Simulation summary

Formula, Case, Functional, Remark, Result
non-crystalline As2Se3, "one HF molecule, most stable site in a single supercell, center 2.72 Å from the nearest unperturbed host atom, shortest guest–host distance d(H–Se) = 2.17 Å, static", r2SCAN+rVV10, a learned potential made the glass, Bader charge q_mol of the molecule -0.10 e; length of the intramolecular bond (r_intra) 0.965 angstrom; maximum atomic displacement of the glass 0.42 angstrom; strain energy stored in the glass 0.05 eV
non-crystalline GeS2, "one Cl2 molecule, most stable site in a single supercell, center 3.49 Å from the nearest unperturbed host atom, shortest guest–host distance d(Cl–S) = 2.54 Å, static", r2SCAN+rVV10, "a learned potential made the glass; for the intact gas, which may also react with the glass", Bader charge q_mol of the molecule -0.29 e; length of the intramolecular bond (r_intra) 2.153 angstrom; maximum atomic displacement of the glass 0.22 angstrom; strain energy stored in the glass 0.10 eV
non-crystalline TiSi2O6, "one NO molecule, most stable site in a single supercell, center 2.79 Å from the nearest unperturbed host atom, shortest guest–host distance d(N–Ti) = 2.64 Å, static", r2SCAN+rVV10, a learned potential made the glass; the search can miss sites where the gas takes an electron or reacts, Bader charge q_mol of the molecule 0.01 e; integrated spin density on the molecule divided by the free-molecule value 0.94; length of the intramolecular bond (r_intra) 1.160 angstrom; maximum atomic displacement of the glass 0.13 angstrom; strain energy stored in the glass 0.05 eV
non-crystalline ZrSiO4, "one H2 molecule, most stable site in a single supercell, center 2.81 Å from the nearest unperturbed host atom, shortest guest–host distance d(H–O) = 2.61 Å, static", r2SCAN+rVV10, a learned potential made the glass, Bader charge q_mol of the molecule 0.01 e; length of the intramolecular bond (r_intra) 0.747 angstrom; maximum atomic displacement of the glass 0.03 angstrom; strain energy stored in the glass 0.00 eV